First-principles data

1. γ-TeO2 [P212121], +2% uniaxial strain along [001]: DSH+SOC lowest photon energy hν with α ≥ 10 μm⁻¹ 5.658 eV, reflectivity at 589 nm 11.60 %, index of refraction at 589 nm 2.033, 589 nm extinction coefficient 0.000, index of refraction at 193 nm 2.715, 193 nm extinction coefficient 0.971; vs measured: unstrained TeO2 (phase not stated): refractive index 2.35 (visible)
2. TeS2 [P4_12_12, No. 92]: optPBE-vdW lowest photon energy hν with α ≥ 10 μm⁻¹ 1.424 eV, reflectivity at 589 nm 43.78 %, index of refraction at 589 nm 4.252, 589 nm extinction coefficient 1.634, index of refraction at 193 nm 1.281, 193 nm extinction coefficient 1.195
3. Cd3S2Se [P63mc], at 2 GPa: evGW@r²SCAN lowest photon energy hν with α ≥ 10 μm⁻¹ 3.671 eV, reflectivity at 589 nm 18.12 %, index of refraction at 589 nm 2.482, 589 nm extinction coefficient 0.011, index of refraction at 193 nm 2.391, 193 nm extinction coefficient 1.290
4. CsClF6 [R-3m, No. 166]: mBJ lowest photon energy hν with α ≥ 10 μm⁻¹ 3.868 eV, reflectivity at 589 nm 6.986 %, index of refraction at 589 nm 1.718, 589 nm extinction coefficient 0.000, index of refraction at 193 nm 1.598, 193 nm extinction coefficient 0.000
5. CO2 [P42/mnm], at 4 GPa: rev-vdW-DF2 lowest photon energy hν with α ≥ 10 μm⁻¹ 7.388 eV, reflectivity at 589 nm 6.895 %, index of refraction at 589 nm 1.712, 589 nm extinction coefficient 0.000, index of refraction at 193 nm 2.137, 193 nm extinction coefficient 0.000; vs measured: CO2 (cubic) at ambient pressure: refractive index 1.4 (at 589 nm, solid CO2)
6. Ge2SSeTe2 [P2, No. 3]: r2SCAN meta-GGA lowest photon energy hν with α ≥ 10 μm⁻¹ 1.808 eV, reflectivity at 589 nm 39.19 %, index of refraction at 589 nm 3.828, 589 nm extinction coefficient 1.368, index of refraction at 193 nm 1.728, 193 nm extinction coefficient 1.987
7. Na2SnSeTe [P21/m]: r2SCAN meta-GGA (remark: doubtful) lowest photon energy hν with α ≥ 10 μm⁻¹ 1.548 eV, reflectivity at 589 nm 21.82 %
8. BiLaSrBaO6 [Cm, No. 8], at the lattice parameters of BaSrLaTaO6: GW (G0W0 from r²SCAN) lowest photon energy hν with α ≥ 10 μm⁻¹ 4.965 eV, reflectivity at 589 nm 11.08 %, index of refraction at 589 nm 1.998, 589 nm extinction coefficient 0.000, index of refraction at 193 nm 1.888, 193 nm extinction coefficient 0.193
9. Al5In3PAs7 [Pm, No. 6]: rSCAN lowest photon energy hν with α ≥ 10 μm⁻¹ 2.583 eV, reflectivity at 589 nm 31.67 %, index of refraction at 589 nm 3.565, 589 nm extinction coefficient 0.168, index of refraction at 193 nm 1.381, 193 nm extinction coefficient 2.585
10. Ni2In-type SrF2 [P6_3/mmc, No. 194]: HSE06 hybrid DFT lowest photon energy hν with α ≥ 10 μm⁻¹ 9.749 eV, reflectivity at 589 nm 3.952 %, index of refraction at 589 nm 1.496, 589 nm extinction coefficient 0.000, index of refraction at 193 nm 1.578, 193 nm extinction coefficient 0.000; vs measured: SrF2 (C1, Fm-3m): refractive index 1.442 (at 589 nm)
11. Cd2Zn2S2SeTe [Fmm2, No. 42]: GGA-PBEsol lowest photon energy hν with α ≥ 10 μm⁻¹ 2.496 eV, reflectivity at 589 nm 25.33 %, index of refraction at 589 nm 2.998, 589 nm extinction coefficient 0.274, index of refraction at 193 nm 1.898, 193 nm extinction coefficient 2.031
12. copper aluminum sulfide CuAlS2 [R3m, No. 160]: HSE06 hybrid DFT lowest photon energy hν with α ≥ 10 μm⁻¹ 3.985 eV, reflectivity at 589 nm 20.07 %, index of refraction at 589 nm 2.623, 589 nm extinction coefficient 0.000, index of refraction at 193 nm 2.969, 193 nm extinction coefficient 1.485; vs measured: CuAlS2 (chalcopyrite, I-42d): refractive index 2.4